r2SCAN+rVV10 run on ZrN/Hf₀.₅Zr₀.₅O₂/ZrN capacitor (polar Pca2_1 (001) film, (110) electrodes, short-circuited), 8 cation planes thick, ordered alloy, rock-salt ZrN strained to fit the film, abrupt single-domain model, polarization counted from cubic fluorite, at the interface that the polarization points away from (remark: not checked against measurements; the electrode is strained by up to 6.4%; an electrode reconstructed; the film reconstructed here) finished: areal density of contacts from the film's Hf to the electrode's N = 1.3 per nm², shortest length of contacts from the film's Hf to the electrode's N = 2.11 Å, mean length of contacts from the film's Hf to the electrode's N = 2.11 Å, areal density of contacts from the film's Zr to the electrode's Zr = 11.4 per nm², shortest length of contacts from the film's Zr to the electrode's Zr = 3.13 Å, mean length of contacts from the film's Zr to the electrode's Zr = 3.57 Å